Computed values

Compound, Symmetry, System, expt., Functional, Remark, Result
niobium selenide (Nb2Se), "P4/nmm, tetragonal", "two-dimensional crystal, 3L", -, r²SCAN-L, -, density of states within about 0.2 eV of the Fermi level 0.617 states/eV per atom
lutetium lead chloride (Lu2PbCl2), "R-3m, rhombohedral", "two-dimensional crystal, 1 monolayer", -, r²SCAN+D3(BJ), -, electron affinity 3.27 eV
A15 V3Pd, "Pm-3n, cubic", "substitutional Mo impurity at the vanadium site, 1-in-24 replacement", -, DFT (r2SCAN), -, density of states within about 0.4 eV of the Fermi level 1.261 states/eV per atom
Rh3Ga intermetallic, "Pm-3m, cubic", "(111) surface plane, 13.1 Å thick film", -, DFT (PBEsol), -, surface energy 1.79 J/m2
Ag3SI (silver sulfide iodide), "R3, rhombohedral", -, "Ag3SI (β, Pm-3m): optical gap = 1.11 eV (298 K, annealed, photoacoustic spectroscopy)", HISS, -, computed widest gap near the Fermi level 2.056 eV; computed gap between filled and empty levels 2.056 eV
ordered Cd0.5Zn0.5Se, "I-42d, tetragonal", "substitutional Sb impurity at the Se site, 1-in-16 replacement", -, r²SCAN+D4, doubtful: it includes the strain energy of another functional's geometry, substitution energy 2.51 eV
Ca3Sn intermetallic, "P63/m, hexagonal", "(10-11) surface plane, 12.4 Å thick film", -, hybrid DFT (HSE06), -, density of states within about 0.2 eV of the Fermi level 0.420 states/eV per atom
Mg4Pt2InAl intermetallic, "P-6m2, hexagonal", "(11-20) surface plane, 11.2 Å thick film", -, SG4, -, work function 4.19 eV
Ba2Zn intermetallic, "I4/mcm, tetragonal", -, -, SevenNet-l3i5 (machine-learned potential), -, elastic constant C44 6.36 GPa; Poisson's ratio (Hill average) 0.313; longitudinal speed of sound in a polycrystal 2.570 km/s; transverse speed of sound in a polycrystal 1.342 km/s; elastic Debye temperature 127.3 K
Mn2CoAl intermetallic, "F-43m, cubic", "substitutional W impurity at the Co site, W doping level: 25%", -, DFT (LDA), "doubtful: the moment doesn't fit the electron count, so bands are partly filled on this k-mesh", net spin moment of the cell 23.85 μB; largest spin moment on one atom 2.968 μB
Zr2V3Ir intermetallic, "P63/mmc, hexagonal", "(10-10) surface plane, 8.9 Å thick film", -, hybrid DFT (HSE06), -, work function 3.46 eV
Li2MnBr5, Cm, "Ni substituting for Mn, 1 in 4", -, DFT (r2SCAN), -, computed gap between filled and empty levels 0.632 eV
Ca2GaAl2 intermetallic, "C2/m, monoclinic", "substitutional Sn impurity at the Ga site, 1-in-6 replacement", -, rMS-RPBEl, doubtful: it includes the strain energy of another functional's geometry, substitution energy -0.10 eV
H4FeNBr3, "P63, hexagonal", "substitutional S impurity at the N site, 1-in-4 replacement", -, hybrid DFT (HSE06), doubtful, computed widest gap near the Fermi level 1.136 eV
Ag2ZnSiS4, "C2, monoclinic", -, -, DFT (r2SCAN), -, volume 20.8 Å³/atom
YRh2Zn2, P4/mbm, "(101) surface, 11.2 Å film", -, DFT (r2SCAN), -, work function 3.37 eV
MoSn5 intermetallic, "I4/mcm, tetragonal", -, -, PET-OMat-S (machine-learned potential), -, bulk modulus 74 GPa
lanthanum nickel copper germanide (La2NiCuGe2), "P-6m2, hexagonal", "substitutional Lu impurity at the La site, 1-in-8 replacement", -, DFT (r2SCAN), -, substitution energy 0.35 eV
cesium nickel chloride (Cs2NiCl5), "I4mm, tetragonal", "neutral Cl vacancy defect (site 1 of 2), calculated in a cell of 32 atoms", -, r²SCAN+rVV10, -, net spin moment of the cell 3 μB; largest spin moment on one atom 0.953 μB
nickel ruthenium silicide (NiRu7Si12), "C222, orthorhombic", -, -, DFT (PBEsol), -, volume 13.5 Å³/atom
Zn2Sn2PAs3, "P1, triclinic", -, -, PET-OMat-S (machine-learned potential), -, volume 25.5 Å³/atom
Mn5Fe2Ni3 intermetallic, "P4/mmm, tetragonal", "(101) surface plane, 11.2 Å thick film", -, hybrid DFT (HSE06), "doubtful: the cells may be in different spin or electronic states, so their differences needn't come from the stated change", magnetic moment 2.46 μB/atom
Pt3AgZn2 intermetallic, "P4/mmm, tetragonal", "neutral Ag-on-Pt antisite defect (next to 4 Pt and 8 Zn), calculated in a cell of 24 atoms", -, AM05, -, density of states within about 0.4 eV of the Fermi level 0.282 states/eV per atom
Fe5B2Si, "I4/mcm, tetragonal", "substitutional Cd impurity at the Si site, 1-in-4 replacement", -, DFT (PBEsol), doubtful: it relaxed to a cell whose proportions differ from the given one's by over 8%, density of states within about 0.4 eV of the Fermi level 0.872 states/eV per atom; spin polarisation near the Fermi level -39.95 %; net spin moment of the cell 32.61 μB; largest spin moment on one atom 1.987 μB
Pb7Ga2 intermetallic, "P-31m, trigonal", -, -, OFR2, -, density of states within about 0.4 eV of the Fermi level 0.475 states/eV per atom
InAl3AsSb3, "Pm, monoclinic", -, -, M06, -, computed band gap 1.24 eV
Ta5Sn intermetallic, "Cmmm, orthorhombic", "(010) surface plane, 20.5 Å thick film", -, MS-B86bl, -, density of states within about 0.2 eV of the Fermi level 0.869 states/eV per atom
CaAuZn2 intermetallic, "Cmcm, orthorhombic", -, -, DFT (LDA), doubtful: it includes the strain energy of another functional's geometry, formation energy -0.47 eV/atom
lanthanum copper oxide (LaCuO3), "Ama2, orthorhombic", "(010) surface plane, 6.3 Å thick film", -, DFT (r2SCAN), -, computed band gap 0.92 eV
hafnium nickel germanide (Hf3NiGe2), "Pnma, orthorhombic", -, -, MVS, -, density of states within about 0.4 eV of the Fermi level 0.481 states/eV per atom
HfTi4C2N3, I4mm, "Zr substituting for Hf, 1 in 5", -, MACE-MPA-0 (machine-learned potential), -, substitution energy 0.36 eV
D019 Mn3Ge, -, -, -, DFT (r2SCAN), -, volume 14.1 Å³/atom